Calculated properties

## Ce2MgNi2(100) slab (P4/mbm, tetragonal), 3.7 Å thick film
DFT (PBEsol) results
density of states within about 0.2 eV of the Fermi level: 3.452 states/eV per atom
spin polarisation near the Fermi level: 76.52 %
largest spin moment on one atom: 0.826 μB

## Ni3Bi2Se2 (I213), Te substituting for Se, 1 in 8
DFT (PBEsol) results
density of states within about 0.4 eV of the Fermi level: 0.394 states/eV per atom

## HfZrNi3 (Cmc21)
DFT-LDA results
density of states within about 0.4 eV of the Fermi level: 0.982 states/eV per atom

## Ir3Ru(110) slab (P4/mmm, tetragonal), 5.7 Å thick film
DFT-LDA results
work function: 5.14 eV

## Sr2OTe (Cmcm), (110) surface, 16.2 Å film
HISS+SOC results
electron affinity: 2.27 eV

## CoLaSrY2 (P4/mmm, tetragonal), neutral antisite Y on the Sr sublattice (Y_Sr), 30-atom supercell
r2SCAN meta-GGA results
mean outward shift of the defect site's first shell of neighbours: -0.099 Å
largest shift of a host atom: 0.143 Å

## Al2La6NO (Fm-3m, cubic), Ga substituting for Al (Ga_Al), sublattice concentration 1/8
DFT (PBEsol) results
density of states within about 0.4 eV of the Fermi level: 0.587 states/eV per atom

## Pt3S3Se7V2 (Cm, monoclinic)
r²SCAN+D3(BJ)-ATM results
net magnetic moment: 0.13 μB/atom

## BiLa2Pd4Sb3 (P-4m2, tetragonal), neutral Sb self-interstitial (Sb_i), 30-atom supercell
DFT (PBEsol) results
density of states within about 0.4 eV of the Fermi level: 0.435 states/eV per atom

## Ga5Zr3(110) slab (Cmcm, orthorhombic), 11.0 Å thick film
r2SCAN meta-GGA results
work function: 4.24 eV

## Al2Ga3In3N8 (C222, orthorhombic), Cd substituting for Al (Cd_Al), sublattice concentration 1/4
r2SCAN meta-GGA results
lattice constant a: 9.410 Å
lattice constant b: 9.391 Å
lattice constant c: 4.675 Å
mean distance from the doped site to its 4 nearest neighbours: 2.222 Å
change in volume per atom: 2.693 %

## Ag4Tl4S6TeSe (P1)
r2SCAN meta-GGA results
formation energy: -0.21 eV/atom

## Fe5MnNi6 (P4/mmm, tetragonal)
r2SCAN meta-GGA results
remark: doubtful: it includes the strain energy of another functional's geometry
formation energy: -0.07 eV/atom

## B4ScV(11-20) slab (P6/mmm, hexagonal), 9.1 Å thick film
r2SCAN meta-GGA results
surface energy: 3.35 J/m2

## Be4GeLi8Sn3 (P-43m, cubic)
DFT-LDA results
volume: 13.4 Å³/atom

## AlBa2Pt(11-20) slab (R3m, rhombohedral), 8.9 Å thick film
HSE06 hybrid DFT results
work function: 2.54 eV

## InMnI3, (110) film, about 8 Å thick (on the ordered crystal's own axes)
DFT (PBEsol) results
remark: not the ground state
lattice constant a: 5.351 Å
lattice constant b: 8.566 Å
mean distance to the nearest neighbour: 2.775 Å
height between the outermost atoms: 6.928 Å

## RhPt2Al3 (P4/mmm), (110) surface, 8.2 Å film
HSE06 hybrid DFT results
work function: 4.98 eV

## Mg2N3Nb (C2/c, monoclinic)
HSE06 hybrid DFT results
hole mass (harmonic mean over directions): 0.628 m_e

## IrNb (Pmma, orthorhombic), Ti substituting for Nb (Ti_Nb) (site 2 of 2), sublattice concentration 1/12
HSE06 hybrid DFT results
remark: doubtful: the cells may differ in a second way, such as a distortion that only some of them made, so their differences needn't come from the stated change
density of states within about 0.4 eV of the Fermi level: 0.383 states/eV per atom

## MgNaO2Rb(001) slab (C2/c, monoclinic), 4.6 Å thick film
HLE16 results
electron affinity: 1.40 eV

## Mg5CdSSe5 (P31m)
SevenNet-0 (machine-learned potential) results
shear modulus (Hill average): 16.54 GPa
Young's modulus (Hill average): 44.31 GPa
elastic constant C11: 69.21 GPa
elastic constant C12: 37.37 GPa
elastic constant C13: 31.01 GPa
elastic constant C33: 76.57 GPa

## Pd5PtSc2Si (Cm, monoclinic)
SevenNet-l3i5 (machine-learned potential) results
volume: 16.8 Å³/atom

## Ti2Ru5Al3 (P2/m)
r2SCAN meta-GGA results
density of states within about 0.2 eV of the Fermi level: 0.585 states/eV per atom